DFT results

In5Ga2Sb7 in R3m, rhombohedral, Te substitutional on Sb (site 6 of 7), dopant: Te, 14.3% / DFT-PBEsol / lattice parameter a 4.560 angstrom / lattice parameter c 78.73 angstrom / avg. dopant–NN distance (4 neighbors) 2.913 angstrom / ΔV_atom/V_atom 2.533 %
Ge2N2O in Cmc2_1, orthorhombic, (010) facet, d_slab = 11.7 Å / DFT-PBE / VBM depth below vacuum 6.62 eV
Heusler TiCo2Sn, (110) facet, d_slab = 6.5 Å / DFT-PBE / computed band gap 0.00 eV
ordered Cd0.5Zn0.5ClBr in Cm, monoclinic, 2D sheet, layer count 1 / PBE+rVV10L / VBM depth below vacuum 7.19 eV
copper diphosphide in P2_1/c, monoclinic, neutral native Cu interstitial, 24-site supercell / DFT-PBE / maximum host-atom displacement Δr_max 0.804 angstrom
ordered K0.5Na0.5Au in P4/mmm, tetragonal, (110) facet, d_slab = 10.7 Å / PET-OMAD-S (machine-learned potential) / specific surface energy 0.18 J/m2
PdPtGe in Cm, monoclinic, Pb substitutional on Ge (next to 4 Pd and 5 Pt), 1 of 9 replaced / DFT (LDA) (remark: doubtful: it includes the strain energy of another functional's geometry) / ΔE_sub 2.03 eV
ordered In0.8Ga0.2Sb0.2As0.8 in Imm2, orthorhombic / rSCAN (remark: doubtful: the gap is so narrow that the bands may be crossed or inverted) / computed band gap 0.14 eV
Ga2AlN3 in P3m1, trigonal, C substitutional on N (site 1 of 6), dopant: C, 16.7% / rSCAN / computed energy gap between occupied and unoccupied states 0.000 eV
HfTiN in Cmmm, orthorhombic, (100) facet, d_slab = 13.9 Å / DFT-PBE / work function Φ 2.94 eV
CdB4Sn in Pmmm, orthorhombic, Al substitutional on Cd, 1 of 4 replaced / PET-OMAD-S (machine-learned potential) / ΔE_sub -0.84 eV
Ba3ZrHf2O9 in P4/mmm, tetragonal, Bi substitutional on Hf, 1 of 4 replaced / DFT (r2SCAN) (remark: doubtful: the moment doesn't fit the electron count, so bands are partly filled on this k-mesh) / net μ_spin per cell 0.750 Bohr magnetons / highest spin moment of any atom 0.106 Bohr magnetons
ordered Mg0.5Zn0.5O in R-3m, rhombohedral, Ga substitutional on Zn, 1 of 7 replaced / DFT-PBEsol / lattice parameter a 3.026 angstrom / lattice parameter c 14.70 angstrom / avg. dopant–NN distance (6 neighbors) 2.082 angstrom / ΔV_atom/V_atom 1.884 %
TiAl in P-6m2, (11-20) surface, 8.5 Å film / DFT-PBEsol / ⟨dNN⟩ 2.718 angstrom / slab thickness d between the centres of the outermost atoms 7.007 angstrom / shortest interatomic distance d_min 2.684 angstrom
TiMoSi2 in P-6m2, hexagonal / DFT-PBEsol / lattice parameter a 2.925 angstrom / lattice parameter c 7.865 angstrom / density ρ 5.699 g/cm3 / ⟨dNN⟩ 2.571 angstrom / shortest interatomic distance d_min 2.550 angstrom
MoSSe in Cm, monoclinic, 2D sheet, number of layers: 2 / r2SCAN+D3(BJ) (remark: doubtful) / electron affinity (EA) 3.98 eV
VCr5Si2 in P-4m2 / SevenNet-0 (machine-learned potential) / polycrystalline transverse sound velocity 2.925 km s⁻¹ / Debye temperature from elastic constants 432.8 K
CoNi2Si6 in P-3m1, trigonal / DFT (r2SCAN) / computed band gap 0.00 eV
La7RuPdTe2 in Cm, monoclinic, neutral missing La atom (site 1 of 7), 33-atom supercell, referenced to the pure elements / DFT (LDA) / E_form 1.92 eV
calcium hexaboride in Pm-3m, cubic / DFT (r2SCAN) / computed energy gap between occupied and unoccupied states 0.023 eV
TiWO5 in Pmn21, (100) surface, 3.8 Å film / revPBE / electron affinity (EA) 4.02 eV
2H-silver, (11-20) facet, d_slab = 5.9 Å / SCC-DFTB (tight binding) / specific surface energy 1.18 J/m2; vs lab value: Ag (Fm-3m): mean surface energy 1.1 J/m² (solid-vapour, at the melting point)
boron nitride in P3m1, trigonal, Si substitutional on B (site 1 of 2), +1% (0001) epitaxial strain, dopant fraction 1/18 / HSE06@PBE (remark: doubtful) / computed largest eigenvalue gap in the neighborhood of the Fermi level 2.237 eV; vs lab value: undoped BN (phase not stated): band gap 6.4 eV (300 K, indirect)
matlockite-type SrFI, 2D sheet, number of layers: 2 / PBE+D3(BJ) / cleavage energy 0.29 J/m2
antimony trisulfide in C2/m, monoclinic / rev-vdW-DF2 / hole effective mass mh* harmonically averaged over directions 3.431 m_e
Cr2MnO4 in Fd-3m, cubic / PW91 (remark: not the ground state) / E_form -1.85 eV/atom
ordered Sn0.25Si0.75O2 in Cmmm, orthorhombic, N substitutional on O (next to 2 Si and 1 Sn), dopant: N, 12.5% / PBE+D3 / net μ_spin per cell 1 Bohr magnetons / highest spin moment of any atom 0.856 Bohr magnetons
willemite-II silicon nitride in I-43d, cubic, C substitutional on N, 1 of 16 replaced / DFT-PBEsol (remark: doubtful) / net μ_spin per cell 0.999 Bohr magnetons
Cs4GaB3Se12 in P1, triclinic / HSE06@PBE / computed band gap 2.57 eV
WPtPd in Imm2, orthorhombic / MACE-MPA-0 (machine-learned potential) / mean atomic volume 15.3 Å^3/atom
Ga3AsP2O12 in C2 / DFT (LDA) (remark: doubtful) / hole effective mass mh* harmonically averaged over directions 3.305 m_e
RuCuAl4 in P4/nmm, tetragonal / r2SCAN+SOC (remark: doubtful: it includes the strain energy of another functional's geometry) / E_form -0.28 eV/atom